DFT results

| Compound | System | Method | Remark | Result |
|---|---|---|---|---|
| chlorine incorporated in place of oxygen in an amorphous oxide of In, Ga and Zn in the atomic ratio 3:2:1 | threefold O site in the pristine host with Ga at 1.84 Å and In at 2.08 and 2.11 Å, E$_{F}$ = E$_{C}$, ½Cl$_{2}$ and ½O$_{2}$ as references | DFT-HSE06 | a learned potential made the glass; not checked against measurements; one site in one model | formation energy at charge +1 1.85 eV |
| amorphous mixed oxide of indium, gallium and zinc in the atomic proportions 5:1:3 | O atom (of a hydroxyl; neighbours In at 2.21 Å (which has 6 O), In at 2.33 Å (6 O), In at 2.44 Å (5 O); H at 1.005 Å; 1.01 Å from the defect) at interstitial H (charge +1; as a hydroxyl; nearest metals In at 2.5 Å, In at 2.6 Å, In at 2.7 Å, In at 2.7 Å and In at 3.0 Å), broadening = 1 eV, energy calibrated to expt. ZnO peak | r2SCAN with a full core hole | such values missed their lab check; a learned potential made the glass | O K-edge absorption threshold (taken at a cross-section of 0.25 Mb) 532.72 eV; absorption-weighted mean photon energy ⟨E⟩ at the O K edge from 528 to 548 eV 538.89 eV; X-ray absorption peak energy E$_{p}$ (O K edge, 1st of 2 peaks) 534.2 eV; hν at the 2nd of 2 O K-edge absorption maxima 539.0 eV |